We ran LDA on an isolated sheet of Mo₂Se₄Te₂W in Cm, No. 8 (1 layer thick) and found that its electron effective mass m* is 0.55 mₑ.
We ran SOGGA on ordered ZnS₀.₂₅Te₀.₇₅ in I-42m, No. 121 and found that its electron effective mass m* is 0.09 mₑ.